Calculated properties

compound; symmetry; system; method; remark; electron effective mass m* [m_e]
Al3GaP4S12Se4; P1; (001) in-plane biaxial strain of +0.5%; r²SCAN; -; 0.86
BaHSI; P63mc; -; HSE; -; 0.72
C4H16B5NO11; P1; +1.5% biaxial strain in the (001) plane, other dimensions held; r²SCAN+D3(BJ); doubtful: the cell isn't fully relaxed; 0.71
PdGeS2Se; C2/m; -; revTPSS; -; 0.39
CdHgZn2Te4; Amm2; Cm ordered phase, 46% dissimilar pairs; r²SCAN; -; 0.07
In2ScAl2N5; I-4m2; -; r²SCAN+rVV10; -; 0.23
β-caesium lead bromide; -; -; r²SCAN+D3(BJ); -; 0.25
Au2TiF6; P-31m; -; r²SCAN; -; 0.83
Tl2MnSiS4; I-42m; -; HSE; -; 0.30
PbSnS2; Amm2; -; HSE; -; 0.21
Ga4TeSeS2; -; 2D sheet, uniaxially strained by +0.75% along a shortest lattice vector; MS2; -; 0.24
AgH4WNSe4; I-4; -; rev-vdW-DF2; -; 2.32